Calculated properties

water attack on cluster-modeled TiO₂ (Ti(OH)F₂-OTi(OH)₃) with Ti-O bond rupture in aqueous solution, 3 further explicit waters, in pure water, hydrolysis by r²SCAN-D4/SMD//B3LYP-D4 (remark: this method missed its lab check; includes the metal's uptake of water; the metal may hold too few waters; forms with a further bridge, which can be much lower, were left out) -> G_rel of the reactant complex (RC) at 25 °C, with the infinitely separated reactants set to zero -29.3 kJ mol⁻¹, relative Gibbs free energy of the Ti–O cleavage TS at 25 °C (separated reactants = 0) 14.5 kJ mol⁻¹, relative Gibbs energy of the post-reaction complex (25 °C, separated reactants as zero) -3.5 kJ mol⁻¹
aqueous cleavage of the Si-As bond of SiH2(OH)-AsH2 (a cluster model of arsenic-doped silicon) by F⁻ with NH4⁺, 3 further explicit waters, etchant at 1 mol/L, its parts already together, associative path by ωB97M-V/SMD//B3LYP-D4 (remark: this method missed its lab check) -> G_rel of the reactant complex (RC) at 25 °C, with the infinitely separated reactants set to zero 20.7 kJ mol⁻¹, Gibbs free energy of the first transition state (Si-F bond formation) relative to the separated reactants at 25 °C 37.7 kJ mol⁻¹, ΔG(INT1, adduct) at 25 °C relative to separated reactants 28.4 kJ mol⁻¹, Gibbs free energy change ΔG on going from the separated reactants to the second TS (Si–As scission) at 25 °C 34.5 kJ mol⁻¹, relative free energy of the bond-cleaved second intermediate bearing a new group on its center (25 °C, sum of isolated reactants set to zero) 20.4 kJ mol⁻¹, relative Gibbs energy of the third transition state (hydrogen transfer, 25 °C, separated reactants = 0) 25.2 kJ mol⁻¹
the aqueous cleavage of the Si-H bond of SiH(SiH3)F-H (a cluster model of silicon) by F⁻, 3 further explicit waters, etchant at 1 mol/L, associative path by ωB97M-V/C-PCM//B3LYP-D4 (remark: this method missed its lab check) -> G_rel of the reactant complex (RC) at 25 °C, with the infinitely separated reactants set to zero 30.8 kJ mol⁻¹, ΔGIM relative to the sum of the isolated reactants (adduct intermediate, T = 25 °C) -5.2 kJ mol⁻¹, free energy of the Si–H cleavage/H-transfer transition state TS2 at 25 °C relative to the reactants at infinite separation 87.9 kJ mol⁻¹, relative Gibbs energy of the post-reaction complex (25 °C, separated reactants as zero) -88.0 kJ mol⁻¹
GeH₂(OH)–SiH₃ + H2O (aqueous Ge–Si cleavage assisted by H₃PO₄, SiGe cluster model), 3 further explicit waters, etchant at 1 mol/L, direct path with no adduct by LC-ωPBE-D3(BJ)/SMD//B3LYP-D4 (remark: this method missed its lab check) -> G_rel of the reactant complex (RC) at 25 °C, with the infinitely separated reactants set to zero 20.7 kJ mol⁻¹, G(TS1) − G(separated reactants) at 25 °C (forming Ge–O and breaking Ge–Si with H transfer) 178.6 kJ mol⁻¹, relative Gibbs energy ΔG of the intermediate (bond cleaved, incoming group bound to the central atom, 25 °C, separated reactants as zero) 171.3 kJ mol⁻¹, Gibbs free energy of TS2 (3 H transfers) relative to the separated reactants at 25 °C 171.6 kJ mol⁻¹, relative Gibbs energy of the post-reaction complex (25 °C, separated reactants as zero) 3.8 kJ mol⁻¹
Si-O bond cleavage in Si(CH₂NH₂)(OH)₂-OSiH₃ by OH⁻ in water (cluster model of a low-k film or silane monolayer), 3 further explicit waters, etchant at 1 mol/L, associative path by ωB97M-V/C-PCM//B3LYP-D4 (remark: this method missed its lab check) -> G_rel of the reactant complex (RC) at 25 °C, with the infinitely separated reactants set to zero -19.4 kJ mol⁻¹, ΔG at 25 °C from the separated reactants to the first transition state (Si–O bond formation with hydrogen transfer) 38.4 kJ mol⁻¹, ΔGIM relative to the sum of the isolated reactants (adduct intermediate, T = 25 °C) 7.9 kJ mol⁻¹, Gibbs free energy change ΔG on going from the separated reactants to the second TS (Si–O scission) at 25 °C 25.2 kJ mol⁻¹, relative Gibbs energy of the post-reaction complex (25 °C, separated reactants as zero) -5.0 kJ mol⁻¹
Si-O bond breaking by HF₂⁻(aq) in SiO₂ modeled as a Si(OH)₂F-OSiH₃ cluster, 1 further explicit water, etchant at 1 mol/L, associative path by r²SCAN-D4/SMD//B3LYP-D4 (remark: this method missed its lab check; with so few waters the separated reactants lie too high, so the etchant seems too reactive) -> G_rel of the reactant complex (RC) at 25 °C, with the infinitely separated reactants set to zero -4.1 kJ mol⁻¹, Gibbs free energy of the first transition state (Si-F bond formation) relative to the separated reactants at 25 °C 15.2 kJ mol⁻¹, ΔGIM relative to the sum of the isolated reactants (adduct intermediate, T = 25 °C) 2.2 kJ mol⁻¹, Gibbs free energy ΔG at 25 °C of the second transition state, in which the Si–O bond breaks and H is transferred, referenced to infinitely separated reactants 25.5 kJ mol⁻¹, relative Gibbs energy of the post-reaction complex (25 °C, separated reactants as zero) -18.4 kJ mol⁻¹
Si(GeH₃)₃–GeH₃ + H2O (aqueous Si–Ge cleavage assisted by H₃PO₄, SiGe cluster model), 3 further explicit waters, etchant at 1 mol/L, direct path with no adduct by ωB97M-V/C-PCM//B3LYP-D4 (remark: this method missed its lab check) -> G_rel of the reactant complex (RC) at 25 °C, with the infinitely separated reactants set to zero 45.4 kJ mol⁻¹, relative Gibbs energy ΔG of the intermediate (bond cleaved, incoming group bound to the central atom, 25 °C, separated reactants as zero) 145.6 kJ mol⁻¹, Gibbs free energy of TS2 (2 H transfers) relative to the separated reactants at 25 °C 149.5 kJ mol⁻¹, relative Gibbs energy of the post-reaction complex (25 °C, separated reactants as zero) 5.0 kJ mol⁻¹
aqueous-phase reaction Si(CF₃)(OH)₂-OSiH₃ + HF + H₃O⁺ breaking the Si-O bond (cluster model of a low-k film or silane monolayer), 3 further explicit waters, etchant at 1 mol/L, its parts already together, associative path by ωB97M-V/SMD//B3LYP-D4 (remark: this method missed its lab check) -> G_rel of the reactant complex (RC) at 25 °C, with the infinitely separated reactants set to zero 23.1 kJ mol⁻¹, ΔG at 25 °C from the separated reactants to the first transition state (Si–F bond formation with hydrogen transfer) 37.5 kJ mol⁻¹, ΔG(INT1, adduct) at 25 °C relative to separated reactants 19.5 kJ mol⁻¹, second-intermediate free energy referenced to the free reactants (adduct, 25 °C) 27.7 kJ mol⁻¹, TS3 free energy vs. free reactants (Si-O bond rupture, 25 °C) 28.3 kJ mol⁻¹, relative Gibbs energy of the post-reaction complex (25 °C, separated reactants as zero) 17.0 kJ mol⁻¹
the aqueous cleavage of the Ge-Ge bond of Ge(GeH3)(OH)F-GeH3 (a cluster model of germanium) by water, 3 further explicit waters, in pure water, associative path by ωB97M-V/SMD//B3LYP-D4 (remark: this method missed its lab check) -> G_rel of the reactant complex (RC) at 25 °C, with the infinitely separated reactants set to zero 15.4 kJ mol⁻¹, ΔG(INT1, adduct) at 25 °C relative to separated reactants 71.9 kJ mol⁻¹, G(TS2) − G(separated reactants) for the Ge–Ge bond-breaking step at 25 °C 138.0 kJ mol⁻¹, relative free energy of the bond-cleaved second intermediate bearing a new group on its center (25 °C, sum of isolated reactants set to zero) 134.2 kJ mol⁻¹, relative Gibbs energy of the post-reaction complex (25 °C, separated reactants as zero) 8.0 kJ mol⁻¹
Ga–As oxidation by Cl₂(aq) in GaAs modeled as the Ga(OH)₂(H₂O)-AsH₂ cluster, 3 further explicit waters, etchant at 1 mol/L, multistep oxidation by ωB97M-V/SMD//B3LYP-D4 (remark: this method missed its lab check; includes the metal's uptake of water; the metal may hold too few waters) -> G_rel of the reactant complex (RC) at 25 °C, with the infinitely separated reactants set to zero 9.3 kJ mol⁻¹, Gibbs energy of the intermediate relative to the separated reactants (with the bond whole and no new group other than water on the metal after the oxidant has split, 25 °C) -197.2 kJ/mol, ΔG of TS2 relative to the separated reactants (Ga–Cl formation and Ga–As cleavage, 25 °C) -193.3 kJ mol⁻¹, relative Gibbs energy of the post-reaction complex (25 °C, separated reactants as zero) -302.2 kJ mol⁻¹
cleavage of the Si–H bond in the silicon cluster model Si(SiH₃)₃–H by HF in aqueous solution, no further explicit waters, etchant at 1 mol/L, direct path with no adduct by DLPNO-CCSD(T)/CBS//B3LYP-D4 plus ωB97M-V/SMD solvation (remark: this method missed its lab check) -> G_rel of the reactant complex (RC) at 25 °C, with the infinitely separated reactants set to zero 17.2 kJ mol⁻¹, ΔG(separated reactants → TS) at 25 °C for Si–H rupture accompanied by Si–F formation and H transfer 190.5 kJ mol⁻¹, relative Gibbs energy of the post-reaction complex (25 °C, separated reactants as zero) -51.6 kJ mol⁻¹
Si-N cleavage reaction in the SiN_x wet etch by aqueous HF (model cluster Si(NH₂)₂(OH)-NHSiH₃), 4 further explicit waters, etchant at 1 mol/L, associative path by r²SCAN-D4/SMD//B3LYP-D4 (remark: this method missed its lab check) -> G_rel of the reactant complex (RC) at 25 °C, with the infinitely separated reactants set to zero -9.5 kJ mol⁻¹, Gibbs free energy of the first transition state (Si-F bond formation) relative to the separated reactants at 25 °C 4.7 kJ mol⁻¹, ΔG(INT1, adduct) at 25 °C relative to separated reactants -49.3 kJ mol⁻¹, Gibbs energy ΔG of transition state 2 (transfer of hydrogen) relative to the infinitely separated reactants at 25 °C -4.7 kJ mol⁻¹, second-intermediate free energy referenced to the free reactants (adduct, 25 °C) -5.8 kJ mol⁻¹, Gibbs energy ΔG of transition state 3 (involving 2 hydrogen transfers) at 25 °C referenced to the reactants at infinite separation -3.9 kJ mol⁻¹
the aqueous cleavage of the B-O bond of BF2-OSi(OH)3 (a cluster model of borosilicate glass) by HF with HCl, 3 further explicit waters, etchant at 1 mol/L, its parts already together, associative path by r²SCAN-D4/SMD//B3LYP-D4 (remark: this method missed its lab check) -> G_rel of the reactant complex (RC) at 25 °C, with the infinitely separated reactants set to zero 14.1 kJ mol⁻¹, ΔG(INT1, adduct) at 25 °C relative to separated reactants -34.6 kJ mol⁻¹, second-intermediate free energy referenced to the free reactants (adduct, 25 °C) -25.7 kJ mol⁻¹, relative Gibbs energy of the post-reaction complex (25 °C, separated reactants as zero) -31.1 kJ mol⁻¹
the aqueous cleavage of the Sn-O bond of SnF3-OSi(OH)3 (a cluster model of a silicate of Sn) by H3PO4, 3 further explicit waters, etchant at 1 mol/L, a path on which the metal first binds the new group by r²SCAN-D4/SMD//B3LYP-D4 (remark: this method missed its lab check; includes the metal's uptake of water; the metal may hold too few waters; forms with a further bridge, which can be much lower, were left out) -> G_rel of the reactant complex (RC) at 25 °C, with the infinitely separated reactants set to zero -133.5 kJ mol⁻¹, Gibbs free energy of the first transition state (Sn-O bond formation) relative to the separated reactants at 25 °C -77.6 kJ mol⁻¹, ΔG of the first intermediate (bond unbroken, new non-aqua ligand on the metal) vs. separated reactants at 25 °C -144.5 kJ mol⁻¹, G(INT2) − G(separated reactants) at 25 °C (bond intact, new non-aqua ligand on the metal) -122.3 kJ mol⁻¹, TS3 free energy vs. free reactants (Sn-O bond rupture, 25 °C) -86.1 kJ mol⁻¹, relative Gibbs energy of the post-reaction complex (25 °C, separated reactants as zero) -134.1 kJ mol⁻¹
H₃PO₄-promoted Si–O bond cleavage by water in the aluminum silicate cluster SiF₃-OAl(OH)₂(H₂O) in aqueous solution, 3 further explicit waters, etchant at 1 mol/L, associative path by r²SCAN-D4/SMD//B3LYP-D4 (remark: this method missed its lab check; includes the metal's uptake of water; the metal may hold too few waters; forms with a further bridge, which can be much lower, were left out) -> G_rel of the reactant complex (RC) at 25 °C, with the infinitely separated reactants set to zero -48.9 kJ mol⁻¹, ΔG at 25 °C from the separated reactants to the first transition state (Si–O bond formation with hydrogen transfer) -15.3 kJ mol⁻¹, ΔG(INT1, adduct) at 25 °C relative to separated reactants -35.8 kJ mol⁻¹, ΔG(separated reactants → TS2) for Si–O bond formation with transfer of H at 25 °C -1.2 kJ mol⁻¹, second-intermediate free energy referenced to the free reactants (adduct, 25 °C) -36.7 kJ mol⁻¹, Gibbs energy ΔG at 25 °C of the third intermediate (an adduct) referenced to infinitely separated reactants -33.9 kJ mol⁻¹
Si-N cleavage reaction in the SiN_x wet etch by aqueous HF (model cluster Si(NH₂)₃-NH₂), 2 further explicit waters, etchant at 1 mol/L, associative path by LC-ωPBE-D3(BJ)/SMD//B3LYP-D4 (remark: this method missed its lab check) -> G_rel of the reactant complex (RC) at 25 °C, with the infinitely separated reactants set to zero -7.4 kJ mol⁻¹, Gibbs free energy of the first transition state (Si-F bond formation) relative to the separated reactants at 25 °C 4.3 kJ mol⁻¹, ΔG(INT1, adduct) at 25 °C relative to separated reactants -45.8 kJ mol⁻¹, second-intermediate free energy referenced to the free reactants (adduct, 25 °C) -45.5 kJ mol⁻¹, Gibbs free energy change ΔG on going from the separated reactants to the second TS (Si–N scission) at 25 °C -25.2 kJ mol⁻¹, relative Gibbs energy of the post-reaction complex (25 °C, separated reactants as zero) -92.9 kJ mol⁻¹